Calculated properties

[derived from AMSET without the carriers' screening of phonons (r2SCAN's bands fitted to HSE06's, with spin-orbit coupling), and from the phonons' Boltzmann equation (r2SCAN)] chalcopyrite zinc silicon diarsenide [I-42d, tetragonal]: peak figure of merit with holes at 900 K for the lattice scaled from 300 K = 0.52
[derived from AMSET without the carriers' screening of phonons (r2SCAN's bands fitted to HSE06's, with spin-orbit coupling), and from the phonons' Boltzmann equation (r2SCAN+rVV10)] Cd₄BeS₅ [I-4, tetragonal]: peak figure of merit with holes at 900 K for the lattice scaled from 300 K = 0.544